Relaxed structures from a DFT study of Co(acac)3 adsorbed on Co/Si-terminated CoSi(100) precovered with 5.1 Cl per nm²

They can include metastable forms and reference structures, such as a clean host or a free molecule. Learned potentials proposed many of the starting structures, and made any amorphous part.

A slab (C15Cl8Co65H21O6Si64), relaxed in rev-vdW-DF2 with the first 64 atoms held:
179
Lattice="12.4992 0 0 0 12.4992 0 0 0 30" pbc="T T F"
Co 0 2.219 6
Co 6.25 2.219 6
Co 3.125 5.344 6
Co 9.374 5.344 6
Co 0 8.469 6
Co 6.25 8.469 6
Co 3.125 11.594 6
Co 9.374 11.594 6
Si 0.983 0 6.055
Si 7.232 0 6.055
Si 4.107 3.125 6.055
Si 10.357 3.125 6.055
Si 0.983 6.25 6.055
Si 7.232 6.25 6.055
Si 4.107 9.374 6.055
Si 10.357 9.374 6.055
Si 4.687 0.58 6.874
Si 10.937 0.58 6.874
Co 2.468 1.562 6.929
Co 8.718 1.562 6.929
Si 1.562 3.704 6.874
Si 7.812 3.704 6.874
Co 5.593 4.687 6.929
Co 11.842 4.687 6.929
Si 4.687 6.829 6.874
Si 10.937 6.829 6.874
Co 2.468 7.812 6.929
Co 8.718 7.812 6.929
Si 1.562 9.954 6.874
Si 7.812 9.954 6.874
Co 5.593 10.937 6.929
Co 11.842 10.937 6.929
Co 4.687 2.468 8.21
Co 10.937 2.468 8.21
Co 1.562 5.593 8.21
Co 7.812 5.593 8.21
Co 4.687 8.718 8.21
Co 10.937 8.718 8.21
Co 1.562 11.842 8.21
Co 7.812 11.842 8.21
Si 0.58 1.562 8.264
Si 6.829 1.562 8.264
Si 3.704 4.687 8.264
Si 9.954 4.687 8.264
Si 0.58 7.812 8.264
Si 6.829 7.812 8.264
Si 3.704 10.937 8.264
Si 9.954 10.937 8.264
Co 5.344 0 9.139
Co 11.594 0 9.139
Si 3.125 0.983 9.084
Si 9.374 0.983 9.084
Co 2.219 3.125 9.139
Co 8.469 3.125 9.139
Si 0 4.107 9.084
Si 6.25 4.107 9.084
Co 5.344 6.25 9.139
Co 11.594 6.25 9.139
Si 3.125 7.232 9.084
Si 9.374 7.232 9.084
Co 2.219 9.374 9.139
Co 8.469 9.374 9.139
Si 0 10.357 9.084
Si 6.25 10.357 9.084
Co 6.268 2.203 10.423
Co 12.497 2.219 10.419
Co 3.139 5.337 10.408
Co 9.404 5.365 10.43
Co 0.004 8.466 10.42
Co 6.287 8.496 10.434
Co 3.146 11.591 10.422
Co 9.389 11.593 10.412
Si 4.118 3.112 10.475
Si 10.351 3.12 10.49
Si 0.989 6.248 10.473
Si 7.246 6.269 10.469
Si 4.121 9.379 10.477
Si 10.361 9.37 10.516
Si 0.982 12.486 10.463
Si 7.236 12.485 10.498
Si 10.933 0.538 11.334
Si 4.696 0.568 11.323
Co 2.49 1.524 11.307
Si 1.578 3.689 11.292
Si 7.821 3.688 11.298
Co 5.602 4.664 11.292
Co 11.851 4.684 11.327
Si 4.698 6.798 11.306
Si 10.966 6.817 11.339
Co 2.475 7.791 11.297
Si 1.561 9.913 11.313
Si 7.862 9.93 11.329
Co 11.836 10.921 11.343
Co 8.737 1.517 11.363
Co 8.742 7.813 11.394
Co 5.584 10.947 11.423
Co 7.849 5.618 12.54
Co 10.928 2.449 12.6
Co 4.714 2.475 12.586
Co 1.614 5.618 12.582
Co 4.725 8.697 12.561
Co 1.577 11.824 12.551
Co 7.836 11.791 12.59
Si 0.552 1.505 12.71
Co 10.978 8.706 12.651
Si 6.847 1.518 12.774
Si 3.693 4.625 12.762
Si 9.972 4.671 12.832
Si 0.583 7.752 12.798
Si 6.841 7.756 12.836
Si 3.681 10.891 12.782
Si 9.963 10.903 12.893
Co 2.169 3.025 13.414
Co 8.476 3.056 13.406
Si 0.077 3.973 13.408
Co 5.339 6.102 13.443
Si 3.11 0.875 13.513
Si 6.365 4.067 13.509
Si 3.223 7.17 13.503
Co 2.243 9.234 13.456
Si 6.364 10.21 13.515
Si 0.096 10.265 13.548
Co 11.639 12.37 13.522
Co 5.271 0.026 13.615
Co 11.641 6.093 13.564
Si 9.519 7.101 13.598
Si 9.461 0.893 13.652
Co 8.478 9.25 13.652
H 1.722 5.77 15.195
Cl 5.494 1.394 15.334
O 9.171 7.077 15.334
Cl 2.39 1.882 15.416
Cl 7.585 3.807 15.42
C 8.264 8.188 15.426
Cl 5.446 10.739 15.428
Cl 4.207 6.416 15.458
H 6.712 6.753 15.528
Cl 1.277 9.668 15.474
Cl 12.032 0.401 15.596
Cl 8.664 0.564 15.604
O 11.716 6.152 15.591
C 8.841 9.452 15.774
H 6.145 8.416 15.866
C 6.969 7.71 15.995
C 12.405 5.113 16.083
C 1.373 5.306 16.12
H 8.14 10.244 16.057
H 1.931 4.381 16.305
C 10.116 9.543 16.453
O 10.947 8.592 16.591
C 11.813 4.027 16.702
Co 10.39 6.797 16.817
H 12.439 3.159 16.916
H 1.561 6.023 16.94
H 9.998 11.665 16.919
H 7.112 7.519 17.068
C 10.492 4.028 17.206
O 9.757 5.069 17.253
C 10.434 10.738 17.293
H 10.385 1.892 17.436
H 11.52 10.837 17.411
H 8.855 2.772 17.788
C 9.948 2.8 17.869
O 9.098 7.444 18.021
O 11.747 6.652 18.11
H 10.006 10.517 18.29
H 10.211 2.847 18.941
C 9.309 7.748 19.247
C 11.682 7.095 19.307
H 7.673 9.123 19.417
H 1.212 7.682 19.602
C 10.535 7.631 19.908
H 0.883 5.986 19.994
H 7.321 7.487 19.993
C 8.094 8.27 19.97
C 0.479 7.006 20.068
H 10.597 7.953 20.946
H 8.328 8.577 20.995
H 0.355 7.28 21.122

A slab (C15Cl8Co65H21O6Si64), relaxed in rev-vdW-DF2 with the first 64 atoms held:
179
Lattice="12.4992 0 0 0 12.4992 0 0 0 30" pbc="T T F"
Co 0 2.219 6
Co 6.25 2.219 6
Co 3.125 5.344 6
Co 9.374 5.344 6
Co 0 8.469 6
Co 6.25 8.469 6
Co 3.125 11.594 6
Co 9.374 11.594 6
Si 0.983 0 6.055
Si 7.232 0 6.055
Si 4.107 3.125 6.055
Si 10.357 3.125 6.055
Si 0.983 6.25 6.055
Si 7.232 6.25 6.055
Si 4.107 9.374 6.055
Si 10.357 9.374 6.055
Si 4.687 0.58 6.874
Si 10.937 0.58 6.874
Co 2.468 1.562 6.929
Co 8.718 1.562 6.929
Si 1.562 3.704 6.874
Si 7.812 3.704 6.874
Co 5.593 4.687 6.929
Co 11.842 4.687 6.929
Si 4.687 6.829 6.874
Si 10.937 6.829 6.874
Co 2.468 7.812 6.929
Co 8.718 7.812 6.929
Si 1.562 9.954 6.874
Si 7.812 9.954 6.874
Co 5.593 10.937 6.929
Co 11.842 10.937 6.929
Co 4.687 2.468 8.21
Co 10.937 2.468 8.21
Co 1.562 5.593 8.21
Co 7.812 5.593 8.21
Co 4.687 8.718 8.21
Co 10.937 8.718 8.21
Co 1.562 11.842 8.21
Co 7.812 11.842 8.21
Si 0.58 1.562 8.264
Si 6.829 1.562 8.264
Si 3.704 4.687 8.264
Si 9.954 4.687 8.264
Si 0.58 7.812 8.264
Si 6.829 7.812 8.264
Si 3.704 10.937 8.264
Si 9.954 10.937 8.264
Co 5.344 0 9.139
Co 11.594 0 9.139
Si 3.125 0.983 9.084
Si 9.374 0.983 9.084
Co 2.219 3.125 9.139
Co 8.469 3.125 9.139
Si 0 4.107 9.084
Si 6.25 4.107 9.084
Co 5.344 6.25 9.139
Co 11.594 6.25 9.139
Si 3.125 7.232 9.084
Si 9.374 7.232 9.084
Co 2.219 9.374 9.139
Co 8.469 9.374 9.139
Si 0 10.357 9.084
Si 6.25 10.357 9.084
Co 0.017 2.22 10.417
Co 6.266 2.22 10.418
Co 3.142 5.345 10.418
Co 9.391 5.345 10.416
Co 0.018 8.47 10.416
Co 6.266 8.47 10.417
Co 3.142 11.595 10.418
Co 9.392 11.595 10.416
Si 4.112 3.116 10.487
Si 10.361 3.115 10.483
Si 0.987 6.24 10.486
Si 7.236 6.241 10.484
Si 4.111 9.365 10.486
Si 10.362 9.366 10.483
Si 0.987 12.489 10.486
Si 7.237 12.491 10.484
Si 4.707 0.557 11.322
Si 10.955 0.556 11.32
Co 2.488 1.527 11.337
Co 8.737 1.528 11.334
Si 1.58 3.681 11.321
Si 7.829 3.681 11.321
Co 5.613 4.652 11.336
Co 11.862 4.652 11.333
Si 4.707 6.806 11.321
Si 10.955 6.806 11.318
Co 2.488 7.775 11.339
Co 8.737 7.777 11.332
Si 1.581 9.931 11.321
Si 7.83 9.931 11.318
Co 5.613 10.902 11.336
Co 11.863 10.901 11.335
Co 4.719 2.499 12.588
Co 10.968 2.496 12.582
Co 1.594 5.619 12.586
Co 7.845 5.623 12.583
Co 4.72 8.747 12.584
Co 10.97 8.747 12.579
Co 1.595 11.87 12.586
Co 7.845 11.873 12.581
Si 0.558 1.53 12.772
Si 6.809 1.533 12.775
Si 3.685 4.657 12.78
Si 9.932 4.656 12.768
Si 0.559 7.781 12.774
Si 6.81 7.783 12.776
Si 3.686 10.906 12.777
Si 9.934 10.907 12.769
Co 2.2 3.048 13.448
Co 8.455 3.046 13.444
Co 5.333 6.17 13.445
Co 11.576 6.172 13.442
Co 2.203 9.301 13.448
Co 8.459 9.295 13.438
Co 5.332 12.419 13.447
Co 11.577 12.42 13.445
Si 3.254 0.914 13.545
Si 0.12 4.041 13.547
Si 9.502 7.167 13.544
Si 9.501 0.917 13.55
Si 6.38 4.045 13.556
Si 3.256 7.164 13.551
Si 0.126 10.29 13.552
Si 6.384 10.289 13.55
Cl 2.507 8.042 15.447
Cl 2.488 1.809 15.462
Cl 8.755 1.808 15.469
Cl 11.815 4.938 15.46
Cl 5.653 4.951 15.479
Cl 8.775 8.073 15.466
Cl 5.675 11.181 15.472
Cl 11.842 11.174 15.467
H 2.387 5.122 16.282
H 2.909 10.787 16.486
C 2.343 4.739 17.316
H 1.5 4.042 17.387
C 2.647 11.286 17.428
H 3.288 4.213 17.507
H 1.552 11.402 17.452
H 3.098 12.285 17.459
H 7.345 6.867 17.801
C 2.2 5.888 18.276
O 3.033 9.188 18.415
O 3.272 6.564 18.454
H 0.119 5.528 18.604
H 7.655 8.4 18.636
C 3.083 10.451 18.601
C 7.434 7.336 18.795
C 0.964 6.156 18.881
O 5.233 8.042 19.19
H 8.258 6.854 19.335
C 6.121 7.183 19.514
Co 3.44 7.92 19.746
C 0.738 7.198 19.793
C 3.465 11.085 19.794
H 3.483 12.173 19.804
H 11.491 8.425 19.892
H 11.143 6.675 20.001
C 11.843 7.464 20.299
O 1.628 7.993 20.255
C 5.946 6.14 20.44
H 6.797 5.491 20.636
O 3.671 6.555 21.024
C 3.796 10.411 20.975
O 3.811 9.141 21.13
C 4.764 5.903 21.153
H 11.857 7.558 21.394
H 3.884 4.119 21.944
H 4.148 12.27 22.037
H 5.65 4.244 22.237
C 4.71 4.805 22.184
C 4.167 11.189 22.212
H 5.172 10.89 22.544
H 3.468 10.937 23.023
H 4.491 5.242 23.169

A slab (C15Cl8Co65H21O6Si64), relaxed in rev-vdW-DF2 with the first 64 atoms held:
179
Lattice="12.4992 0 0 0 12.4992 0 0 0 30" pbc="T T F"
Co 0 2.219 6
Co 6.25 2.219 6
Co 3.125 5.344 6
Co 9.374 5.344 6
Co 0 8.469 6
Co 6.25 8.469 6
Co 3.125 11.594 6
Co 9.374 11.594 6
Si 0.983 0 6.055
Si 7.232 0 6.055
Si 4.107 3.125 6.055
Si 10.357 3.125 6.055
Si 0.983 6.25 6.055
Si 7.232 6.25 6.055
Si 4.107 9.374 6.055
Si 10.357 9.374 6.055
Si 4.687 0.58 6.874
Si 10.937 0.58 6.874
Co 2.468 1.562 6.929
Co 8.718 1.562 6.929
Si 1.562 3.704 6.874
Si 7.812 3.704 6.874
Co 5.593 4.687 6.929
Co 11.842 4.687 6.929
Si 4.687 6.829 6.874
Si 10.937 6.829 6.874
Co 2.468 7.812 6.929
Co 8.718 7.812 6.929
Si 1.562 9.954 6.874
Si 7.812 9.954 6.874
Co 5.593 10.937 6.929
Co 11.842 10.937 6.929
Co 4.687 2.468 8.21
Co 10.937 2.468 8.21
Co 1.562 5.593 8.21
Co 7.812 5.593 8.21
Co 4.687 8.718 8.21
Co 10.937 8.718 8.21
Co 1.562 11.842 8.21
Co 7.812 11.842 8.21
Si 0.58 1.562 8.264
Si 6.829 1.562 8.264
Si 3.704 4.687 8.264
Si 9.954 4.687 8.264
Si 0.58 7.812 8.264
Si 6.829 7.812 8.264
Si 3.704 10.937 8.264
Si 9.954 10.937 8.264
Co 5.344 0 9.139
Co 11.594 0 9.139
Si 3.125 0.983 9.084
Si 9.374 0.983 9.084
Co 2.219 3.125 9.139
Co 8.469 3.125 9.139
Si 0 4.107 9.084
Si 6.25 4.107 9.084
Co 5.344 6.25 9.139
Co 11.594 6.25 9.139
Si 3.125 7.232 9.084
Si 9.374 7.232 9.084
Co 2.219 9.374 9.139
Co 8.469 9.374 9.139
Si 0 10.357 9.084
Si 6.25 10.357 9.084
Co 0.018 2.221 10.417
Co 6.266 2.22 10.416
Co 3.141 5.346 10.419
Co 9.393 5.345 10.416
Co 0.018 8.469 10.417
Co 6.266 8.469 10.417
Co 3.141 11.596 10.418
Co 9.392 11.594 10.415
Si 4.111 3.116 10.486
Si 10.363 3.116 10.484
Si 0.987 6.239 10.487
Si 7.237 6.241 10.483
Si 4.111 9.365 10.486
Si 10.362 9.364 10.484
Si 0.987 12.49 10.486
Si 7.236 12.49 10.482
Si 4.706 0.557 11.32
Si 10.956 0.556 11.319
Co 2.488 1.527 11.34
Co 8.738 1.526 11.332
Si 1.581 3.682 11.322
Si 7.832 3.681 11.316
Co 5.613 4.652 11.334
Co 11.864 4.651 11.337
Si 4.706 6.806 11.322
Si 10.956 6.804 11.322
Co 2.488 7.776 11.337
Co 8.739 7.776 11.334
Si 1.58 9.931 11.32
Si 7.83 9.929 11.319
Co 5.612 10.901 11.334
Co 11.861 10.901 11.335
Co 4.719 2.498 12.585
Co 10.97 2.496 12.583
Co 1.595 5.622 12.59
Co 7.846 5.622 12.579
Co 4.721 8.748 12.585
Co 10.969 8.744 12.582
Co 1.593 11.87 12.585
Co 7.845 11.87 12.579
Si 0.559 1.531 12.775
Si 6.809 1.531 12.769
Si 3.687 4.656 12.778
Si 9.934 4.655 12.772
Si 0.559 7.779 12.776
Si 6.81 7.781 12.773
Si 3.684 10.909 12.777
Si 9.933 10.905 12.769
Co 8.457 3.043 13.437
Co 5.332 6.169 13.446
Co 11.578 6.169 13.449
Co 2.203 9.3 13.444
Co 8.456 9.294 13.443
Co 5.333 12.419 13.443
Co 11.576 12.422 13.445
Si 9.5 0.914 13.545
Co 2.204 3.053 13.45
Si 6.384 4.036 13.54
Si 3.255 7.167 13.546
Si 0.123 10.29 13.549
Si 6.381 10.291 13.548
Si 3.257 0.916 13.553
Si 0.126 4.04 13.557
Si 9.502 7.165 13.551
Cl 2.484 1.784 15.445
Cl 8.722 1.794 15.459
Cl 5.699 4.931 15.472
Cl 11.846 4.919 15.474
Cl 2.502 8.095 15.462
Cl 8.754 8.054 15.469
Cl 5.663 11.198 15.473
Cl 11.83 11.173 15.459
H 2.622 4.744 16.203
H 1.966 11.471 16.552
C 2.693 5.148 17.228
H 3.54 5.842 17.273
H 1.754 5.683 17.427
H 3.493 11.141 17.392
C 2.396 11.091 17.488
H 2.106 10.043 17.63
H 10.246 3.048 17.706
C 2.843 4.017 18.207
O 1.993 0.709 18.418
O 1.779 3.329 18.385
H 9.868 1.596 18.648
H 4.915 4.41 18.555
C 1.962 11.95 18.644
C 10.134 2.658 18.731
C 4.075 3.775 18.831
O 12.308 1.903 19.179
H 9.328 3.213 19.228
C 11.448 2.81 19.446
Co 1.608 2.016 19.716
C 4.307 2.743 19.752
H 6.048 1.514 19.926
H 6.404 3.266 19.927
H 1.589 10.263 19.904
C 1.594 11.351 19.858
O 3.423 1.943 20.216
C 5.701 2.499 20.272
C 11.655 3.899 20.31
H 10.827 4.589 20.459
O 1.402 3.422 20.953
C 0.335 4.126 21.029
C 1.258 12.059 21.018
O 1.235 0.834 21.134
H 5.687 2.474 21.371
H 1.258 5.93 21.715
C 0.422 5.275 22
H 11.994 5.858 22.031
H 0.933 10.231 22.14
C 0.888 11.317 22.277
H 12.372 11.605 22.584
H 0.643 4.888 23.006
H 1.569 11.613 23.088
